α-AlC2Ti3, Mg-on-Ti substitution (MgTi) (6-fold site), 1 of 24 replaced by DFT-r2SCAN => lattice parameter along the a axis 3.075 Å, unit cell dimension c 18.70 Å, average distance from the dopant site to its 6 nearest neighbors 2.265 Å, change in cell volume per atom 0.730 %
(10-10) CdPbSe2 surface (P63mc), 11.0 Å thin film by rev-vdW-DF2 => valence band maximum below the vacuum level 5.5 eV
Cu3GeO4, slab cut parallel to the (010) plane, film thickness ~11 Å, plane indexed on the ordered lattice, Se replacing the outermost O atoms by DFT-r2SCAN => DOS near E_F (about ±0.2 eV) 0.276 states/eV per atom, spin polarization near the Fermi level -46.79 %, largest local magnetic moment (spin contribution) 0.302 μB
GaNi4Sc4Si3 (P2/m) by PET-OMat-S (machine-learned potential) => E_f -0.7 eV atom⁻¹
AlPd (P213), Cr-on-Al substitution (CrAl), 1 of 16 replaced by DFT-PBEsol => lattice parameter along the a axis 4.854 Å, average distance from the dopant site to its 7 nearest neighbors 2.642 Å, change in cell volume per atom 0.197 %
BaRuCoO5 (C2/c) by DFT-PBEsol (remark: doubtful) => DOS near E_F (about ±0.4 eV) 0.538 states/eV per atom, spin polarization near the Fermi level -20.20 %, largest local magnetic moment (spin contribution) 2.175 μB
wolframite NiO4W, As-on-W substitution (AsW), 12.5% As-doped by DFT-r2SCAN (remark: not the ground state) => lattice parameter along the a axis 4.551 Å, b-axis length 5.618 Å, unit cell dimension c 4.884 Å, average distance from the dopant site to its 6 nearest neighbors 1.870 Å, change in cell volume per atom -1.817 %
Ba3Cu2Rb2S10Sb2 (P-1), Cl-on-S substitution (ClS) (next to 1 Sb), 1 of 20 replaced by HISS => theoretical energy of the lowest unoccupied state relative to the highest occupied state 1.409 eV, net spin magnetic moment per cell 1 μB, largest local magnetic moment (spin contribution) 0.402 μB
Ti3Fe8Al (R3m), neutral Fe vacancy (site 2 of 4), 36-atom cell, from the pure elements by DFT-r2SCAN (remark: doubtful: it includes the strain energy of another functional's geometry) => defect formation energy 2.1 eV
β-CNb2, Zr-on-Nb substitution (ZrNb), 1 of 18 replaced by DFT-r2SCAN => DOS near E_F (about ±0.4 eV) 0.489 states/eV per atom
Y2Ir4GeSi3 (P-4m2), neutral Ge-on-Ir antisite (site 2 of 3), 30-atom cell, from the pure elements by r²SCAN+SOC (remark: doubtful: it includes the strain energy of another functional's geometry) => defect formation energy 2.6 eV
(0 1 0) ordered CdSe0.6Te0.4 surface (R3m), 4.4 Å thin film by SOGGA (remark: doubtful: it includes the strain energy of another functional's geometry) => surface energy σ 0.2 J m⁻²
AuSb4Te7 (P-3m1), Bi-on-Sb substitution (BiSb) (site 2 of 2), 1 of 12 replaced by r²SCAN+D3(BJ) => substitution energy -0.3 eV
BaCu2Al (Pmmn), (010) surface, 10.4 Å film by vdW-DF2 (remark: doubtful) => DOS near E_F (about ±0.2 eV) 0.668 states/eV per atom
Nb6PtV (I4/mmm) by optB88-vdW => DOS near E_F (about ±0.2 eV) 0.928 states/eV per atom
MgNZr3 (Cmcm), neutral native N interstitial (N_i), 30-atom host supercell by DFT-HSE06 => DOS near E_F (about ±0.4 eV) 0.433 states/eV per atom
B2CoMo2, slab cut parallel to the (100) plane, ~11 Å thick by DFT (LDA) => E_vac − E_F 4.8 eV
Zr3C2Si (P63/mmc), Ga substituting for Si, 1 in 8 by DFT-PBEsol => DOS near E_F (about ±0.4 eV) 0.273 states/eV per atom
CsCu3S2 (P-3m1), As substituting for S, 1 in 12 by DFT-r2SCAN => substitution energy 2.3 eV
MgCdZnSe3 (P3m1) by HISS => theoretical widest band gap in the vicinity of the Fermi level 2.447 eV, theoretical energy of the lowest unoccupied state relative to the highest occupied state 2.447 eV
(1 1 0) Mo4Ta5V surface (P4/mmm), 4.5 Å thin film by r²SCAN+SOC (remark: doubtful) => DOS near E_F (about ±0.2 eV) 1.171 states/eV per atom
(1 1 0) CHf2N4Ti3 surface (I4mm), 6.5 Å thin film by DFT-HSE06 => E_vac − E_F 2.5 eV
CsFeH4Rb (I-4m2) by r²SCAN+rVV10 => net spin moment 0.3 Bohr magnetons per atom
Co4Ga3Hf (P4/mmm) by vdW-DF-C09 => DOS near E_F (about ±0.4 eV) 0.662 states/eV per atom
ordered Zr0.5Ti0.5PtSi (Pmc21), Zn-on-Pt substitution (ZnPt) (next to 2 Pt, 4 Si, 4 Ti and 2 Zr), 1 of 8 replaced by DFT-r2SCAN => lattice parameter along the a axis 3.862 Å, b-axis length 7.450 Å, unit cell dimension c 6.494 Å, average distance from the dopant site to its 12 nearest neighbors 2.784 Å, change in cell volume per atom -0.070 %
Al4CuIr5 (P4/mmm) by HISS => DOS near E_F (about ±0.2 eV) 0.159 states/eV per atom
(1 0 0) As2Ir2Sr surface (I4/mmm), 6.1 Å thin film by r²SCAN+SOC => theoretical band gap 0.0 eV
ordered AlAs0.875Sb0.125 (Cm), neutral Al on the As site (AlAs) (site 4 of 7), 32-atom host supercell by DSH => theoretical widest band gap in the vicinity of the Fermi level 0.251 eV, theoretical energy of the lowest unoccupied state relative to the highest occupied state 0.000 eV, net spin magnetic moment per cell 2 μB, largest local magnetic moment (spin contribution) 0.348 μB
Al3CuPt4Sr2 (P-4m2), Li-on-Cu substitution (LiCu), 1 of 4 replaced by BLYP (remark: doubtful: it includes the strain energy of another functional's geometry) => substitution energy -0.9 eV
(10-10) IrTa3Zr2 surface (P63/mmc), 9.5 Å thin film by DFT-r2SCAN => E_vac − E_F 3.9 eV
epsilon-MoO3, Cr-on-Mo substitution (CrMo), 1 of 8 replaced by rVV10 => substitution energy 1.8 eV
NiAg2CuO4 (P2/m), Fe substituting for Ni, 1 in 4 by DFT-r2SCAN (remark: doubtful: the cell isn't fully relaxed) => substitution energy -1.2 eV